Simulation summary

Crystal, Space group, System, Method, Remark, Result
N on O's site in amorphous In-Ga-Zn oxide (In:Ga:Zn = 1:1:4), -, "at an O site originally bonded to Ga at 1.83 Å, Zn at 1.98 Å, In at 2.05 Å", HISS, "a learned potential made the glass; not checked against measurements, and a related check on crystals missed; a single hole may be bound too weakly; one site in one model", (0/+1) level's depth below the conduction band minimum 1.10 eV; (-1/0) level's depth below the conduction band minimum 0.61 eV; (0/+1) level relative to the valence band maximum 2.04 eV; (-1/0) level relative to the valence band maximum 2.53 eV
vacuum-separated HfO₂ (111) slab containing 5 cation layers and constructed from the monoclinic structure (space group P21/c), -, "at +1.5% biaxial strain, bare", r2SCAN+rVV10, not checked against measurements, "effective CN in cation plane 1, numbered from the surface inward and averaged over both faces 5.5; effective CN in cation plane 2, numbered from the surface inward and averaged over both faces 6.7; effective CN in cation plane 3, numbered from the surface inward and averaged over both faces 6.7"
aluminium oxide, R3̄c, "corundum-type structure, in shear on (0001) along [2-1-10], other stresses relaxed", r2SCAN, -, true shear stress τ at γ = 1.4% 2.10 GPa; true shear stress τ at γ = 3.5% 5.22 GPa; true shear stress τ at γ = 7% 10.1 GPa; true shear stress τ at γ = 10.5% 14.4 GPa; true shear stress τ at γ = 14% 17.7 GPa; true shear stress τ at γ = 17.5% 19.2 GPa
isolated neutral Kr–Xe atom pair, -, "lowest electronic state found, relative to the separate atoms", scalar-relativistic ωB97M-V, the same calculation in r2SCAN missed its lab check on noble gases' repulsion below 80 eV, pair potential V(r) at r = 3.5 Å 0.066 eV; pair potential V(r) at r = 3.75 Å 0.008 eV
the reaction Al(CH3CH(CH3)O)I2* → AlI2* + CH3CH(CH3)O* on Al-terminated Al3Ti(110), -, -, optB88-vdW//rev-vdW-DF2, this method puts whole depositions too far uphill, reaction energy at infinite separation of the adsorbed species 0.45 eV
hafnium mononitride, Fm3̄m, "randomly placed Si atoms on Hf sites, 5.8 per 100 lattice sites, or 12% of the Hf sites", PBEsol, -, density of states at the Fermi level 0.30 states/(eV atom)
gas-phase dissociation GeCp(OH)⁻ (rearranged) → Ge(OH)⁻ + Cp, -, -, ωB97M-V//ωB97X-D3(BJ), not checked against measurements, ΔE_diss(0 K) 2.51 eV
pristine wurtzite ZnO(101̄0), -, "reaction Zn* + SiCl4(g) → [1 Si in Zn's place, with 2 Cl adsorbed]* + ZnCl2(g) at a top Zn atom (originally bonded to 3 O), 1.34 nm² cell", RPBE//r2SCAN+rVV10, not checked against measurements, conversion reaction energy -2.72 eV
"amorphous multicomponent oxide with In, Ga and Zn cations in a mole ratio of 3:1:2", -, "In atom (neighbours O at 2.04, 2.13, 2.16, 2.26, 2.33 and 2.37 Å; nearest metal Zn at 3.03 Å; 3.87 Å from the defect) at interstitial H (charge 0; as H on metal; nearest metals Zn at 1.7 Å, Zn at 1.8 Å, Zn at 3.0 Å, In at 3.6 Å and In at 3.7 Å)", LAK on r2SCAN geometries, a learned potential made the glass; the structure isn't a minimum in HSE06; the isotropic part lacks core polarization; this form is never the stable one in HSE06, isotropic hyperfine parameter a for In-115 -66.7 MHz; smallest-magnitude principal value of the ¹¹⁵In hyperfine tensor -65.8 MHz; middle eigenvalue of the In-115 hyperfine matrix (ordered by magnitude) -66.3 MHz; strongest principal hyperfine coupling to the indium-115 nucleus -68.0 MHz
non-crystalline In-Ga oxide of metal composition In:Ga = 1:2, -, "O atom (bonded to 2 In and 1 Ga at 1.86 to 2.17 Å), defect-free, quenched sample 2", HSE06 on r2SCAN geometries, such values missed their lab check; a learned potential made the glass, nuclear quadrupole coupling constant C_Q of ¹⁷O -3.80 MHz
"slab model of the orthorhombic Pca21 Hf₀.₅Zr₀.₅O₂ (101) surface (free-standing, 8 cation layers)", -, "polar axis c, Hf and Zr in alternate planes, with 1 × (O replaced by 2 F) on each face per 37 Å² cell", r2SCAN+rVV10, not checked against measurements; it may have no barrier to the lower form; only metastable, "fraction of the bulk polar displacement present at the slab centre, along the bulk polar direction 52 %; modulus of the in-plane polar displacement uIP (cations relative to anions, slab centre) 0.157 Å; polar displacement Δz (cation minus anion) in the central layers of the slab, toward the positive surface 0.055 Å"
wurtzite beryllia, -, "substitutional In on the Be site (In(Be)), charge +1", r2SCAN, -, on-site force constant of In along the softest direction 28.3 eV/Å²; on-site force constant of In along the intermediate principal axis 30.7 eV/Å²; In self-force constant along the stiffest principal axis 30.7 eV/Å²
Mo(110) with 0.9 O per nm² on its terrace, -, "etch step *Mo + *O → MoO(g) (the Mo is an adatom, and takes O from the terrace), 1.12 nm² cell", transition-state theory on rev-vdW-DF2//r2SCAN+rVV10, not checked against measurements; a higher saddle may lie on the way; the products lie above the transition state, log10 of the first-order rate constant k (s⁻¹) for crossing the barrier at 25 °C -2.5; log10 of the first-order rate constant k (s⁻¹) for crossing the barrier at 250 °C 4.0; log10 of the first-order rate constant k (s⁻¹) for crossing the barrier at 600 °C 7.4
Ru(PhEt)(chd) adsorbed on Ru(0001) precovered with 0.6 PhEt per nm², -, "1.59 nm² cell, PhEt: ethylbenzene, chd: 1,3-cyclohexadiene", RPBE//rev-vdW-DF2, the same calculation in rev-vdW-DF2 missed its lab check on clean surfaces, chemisorption or physisorption energy (negative if bound) 0.81 eV; adsorption energy difference from the bare surface (positive if weaker) 0.41 eV
magnesia, -, "substitutional Ge on the Mg site (Ge(Mg)), neutral", r2SCAN, -, isotropic on-site force constant of Ge 10.9 eV/Å²
interfacial hydrogen interstitial in coincidence-matched Al₃Sc(111)/TiN(111) with the TiN slab terminated by N, -, "one solute atom per 0.87 nm², matched at 1:4 surface cells, rotated by 0°, TiN strained by -3.4% and -3.4%", PBEsol, "not checked against measurements; an idealized interface, with no sites tried inside the TiN", "minimum segregation energy over all sites, referenced to an interstitial site in bulk Al₃Sc (negative = attractive) -0.77 eV"
"NH₂/OH/NH-terminated amorphous Si₂N₂O (1.7, 3.4 and 3.4 groups/nm², respectively)", -, "reaction N-H* + GeH4 → N-GeH3* + H2, 1.18 nm² cell, gas at 10 Pa", transition-state theory on optB88-vdW//r2SCAN+rVV10, r2SCAN+rVV10 missed its lab check on sticking probabilities; its edge-sharing tetrahedra may be unusually reactive; one patch of a glass that a learned potential made; the slab has a lower form; with estimated vibrations, "log10 of the site-normalised net rate (s⁻¹) at 150 °C, parallel reactions not considered -16.5; log10 of the site-normalised net rate (s⁻¹) at 250 °C, parallel reactions not considered -13.3; log10 of the site-normalised net rate (s⁻¹) at 350 °C, parallel reactions not considered -11.0; log10 of the site-normalised net rate (s⁻¹) at 450 °C, parallel reactions not considered -9.3"
amorphous SiCN:H with a hydrogen content of 21 at.% (simulation cell Si₄₆N₃₂C₂₆H₂₈), -, "reaction Si-N + H2O → Si-OH + H-N of one molecule with one Si-N bond, at one 1.79 Å bond picked for a low transition state and for a low product, with the attacked Si bonded to 1 H and 3 N, and the leaving N to 3 Si at angles of 89° and 120° to the bond, at the transition state", r2SCAN+rVV10, the glass is a bond-switching model; the highest of 2 saddles, imaginary-mode wavenumber with the rest of the host held rigid 56 cm^-1; Si–N distance (attacked atom to leaving atom) 1.84 Å; separation between the Si under attack and the incoming molecule's O 2.80 Å; distance between the O of the molecule and the transferred H 0.98 Å; d(N_leaving–H_transferred) 1.98 Å
OH-terminated α-cristobalite SiO₂(101) bearing 4.9 single Si–OH groups per square nanometer, -, "C atom (in C4H9AlO; bonded to H, O and 2 C) of the adsorbed product of the step O-AlMe(OiPr)* + H → O-Al(OiPr)(CH2)* + H2 (earlier: AlMe2(OiPr) monomer binds at O-H and loses Me as CH4), coverage 0.61 per nm²", r2SCAN ΔSCF on r2SCAN+rVV10 geometries, not checked against measurements; the product may have lower forms, "EB(C 1s) − EB(C 1s of C bonded to H, O and 2 C in gaseous AlMe2(OiPr)) -0.14 eV; initial-state part of the C 1s shift (relative to C bonded to H, O and 2 C in gaseous AlMe2(OiPr)) 0.44 eV; final-state (screening) part of the C 1s shift (relative to C bonded to H, O and 2 C in gaseous AlMe2(OiPr)) -0.58 eV"
the gas-phase dissociation WO2(OMe)2⁺ → WO(OMe)2⁺ + O, -, -, ωB97M-V//ωB97X-D3(BJ), not checked against measurements, ΔE_diss(0 K) 4.04 eV
the Σ13 (31-40)[0001] symmetric tilt grain boundary in hcp Re, -, -, RPBE, not checked against measurements; the cut leaves faces that lie above the crystal's plain ones, W_sep 4.86 J m-2
gaseous SnFCl3, -, name: trichlorofluorotin, PBE0-D3(BJ)//ωB97X-D3(BJ), not checked against measurements, ionisation energy (vertical) 11.89 eV; adiabatic ionization energy 11.38 eV; VEA 1.37 eV; EA (adiabatic) 2.56 eV; vertical detachment energy (VDE) of the anion 3.63 eV
a-InGaZnO₄ (cooling rate 3 K/ps), -, "O atom (bonded to 1 Ga and 3 Zn; 3.89 Å from the defect) at an O vacancy (charge +2; the missing O was bonded to 2 In and 1 Zn; nearest metals In at 2.2 Å, Zn at 2.5 Å, Ga at 2.9 Å, In at 3.4 Å and Zn at 3.5 Å)", HSE06 on r2SCAN geometries, such values missed their lab check; a learned potential made the glass, nuclear quadrupole coupling constant C_Q of ¹⁷O -3.58 MHz
tantalum mononitride, P6̄m2, "C interstitial (Cᵢ), C takes a site of N and pushes that atom out, under 1 bar each of CH4 and H2, if no compound forms", r2SCAN, not checked against measurements, common logarithm of the equilibrium C-to-host atom ratio in solid solution at 100 °C -87.8; common logarithm of the equilibrium C-to-host atom ratio in solid solution at 400 °C -46.1; common logarithm of the equilibrium C-to-host atom ratio in solid solution at 800 °C -26.5